Simulation summary

We ran PBEsol on MnP-type FeAs in Pnma (-1.5% biaxial strain in the (001) plane) and found that its maximum atom-resolved spin moment is 0.837 μ_B and its half-trace of the in-plane stress tensor (compression negative) is -4.897 GPa. As measured, unstrained FeAs (MnP type, Pnma) has an ordered moment of 0.5 μB (for Fe, double-helical spin order). We ran PBEsol on ordered Ga0.25Al0.75N in P-43m (-3% biaxial strain in the (001) plane, other dimensions held) (remark: without LO-TO splitting) and found that its top zone-centre optical mode is 760 cm^-1.